NaBa2SrCaB3N6 (C2/m), (10-1)-oriented surface by DFT (r2SCAN) (remark: may be polar) → E_surf 1.0 J m-2
CuMgBe2AlO5 (R3m), (11-20)-oriented surface by DFT (r2SCAN) → E_surf 1.1 J m-2
ordered LiMg0.4Cd0.4Zn0.2TeBr (Pmn21), (100)-oriented surface by DFT (r2SCAN) → E_surf 0.2 J m-2
Li5Hf13N16 (P2/m), (001)-oriented surface by DFT (r2SCAN) → E_surf 0.4 J m-2
cristobalite-type GeO2 (P41212), (100)-oriented surface by DFT (r2SCAN) → E_surf 1.2 J m-2
SrMgCdP2 (Cm), (13-1) surface by DFT (PBEsol) → E_surf 0.6 J m-2
HfZr4N4 (I4/m), (001)-oriented surface by DFT (r2SCAN) → E_surf 1.6 J m-2
ScHf9N12 (P2/m), (10-1)-oriented surface by DFT (r2SCAN) → E_surf 1.8 J m-2
BaLa3Ga4 (Pmm2), (001)-oriented surface by r²SCAN+rVV10 → E_surf 0.4 J m-2
LaY3Hf2Ta2N10 (Pm), (100)-oriented surface by DFT (r2SCAN) → E_surf 1.6 J m-2
La4Re6O19 (I23), (211) surface by r²SCAN+rVV10 → E_surf 1.8 J m-2
A15 Mo3Ir, (110)-oriented surface by DFT (PBEsol) → E_surf 3.2 J m-2
NiGe2 (P4/mbm), (111)-oriented surface, alternative slab cut, spin polarization off by DFT (r2SCAN) → E_surf 0.9 J m-2
CdPtO2(OH)2 (C2/m), (100)-oriented surface by r²SCAN+rVV10 → E_surf 0.5 J m-2
Ca7Mg2Sb2Te6 (R-3m), (12-32)-oriented surface by r²SCAN+rVV10 → E_surf 0.6 J m-2
K2SbOF5 (C2/m), (20-1)-oriented surface by r²SCAN+rVV10 → E_surf 0.3 J m-2
RbAg7Al7MoF32 (P1), (010)-oriented surface by DFT (r2SCAN) → E_surf 0.6 J m-2
Hf2GaAl (Amm2), (211) surface by DFT (r2SCAN) → E_surf 1.9 J m-2
GaVF5 (C2/c), (001)-oriented surface by r²SCAN+U (remark: may be polar) → E_surf 0.9 J m-2
CaAs2O6 (P-31m), (10-11)-oriented surface by DFT (r2SCAN) → E_surf 0.9 J m-2
RbTcO4 (Pbcn), (101)-oriented surface by r²SCAN+rVV10 → E_surf 0.2 J m-2
SrRuSi2 (Cmcm), (010)-oriented surface by DFT (r2SCAN) → E_surf 0.9 J m-2
NaBiTi2O6 (I4mm), (110)-oriented surface by DFT (r2SCAN) → E_surf 0.9 J m-2
CuBe3AlO5 (P63mc), (11-21)-oriented surface by r²SCAN+U (remark: may be polar) → E_surf 1.7 J m-2
SbSI (P-3m1), (01-11)-oriented surface by r²SCAN+D4 → E_surf 0.1 J m-2
NaAlSnP2 (R3m), (11-20)-oriented surface by r²SCAN+rVV10 → E_surf 0.8 J m-2
Li2TbYTe4 (P2/m), (001)-oriented surface by r²SCAN+rVV10 → E_surf 0.5 J m-2
BaSrSiO4 (Pnma), (100)-oriented surface by DFT (r2SCAN) → E_surf 1.0 J m-2
Y3NTe3 (Pnma), (100)-oriented surface by r²SCAN+rVV10 → E_surf 0.3 J m-2
KLaTeSe (R3m), (10-17)-oriented surface by r²SCAN+rVV10 → E_surf 0.5 J m-2
CaIr2SiAs (P4/nmm), (101)-oriented surface by DFT (r2SCAN) → E_surf 1.1 J m-2
ordered Cs0.5Na0.5Sn0.25Si2.75As2.5P0.5 (Pm), (001)-oriented surface by DFT (r2SCAN) (remark: may be polar) → E_surf 0.3 J m-2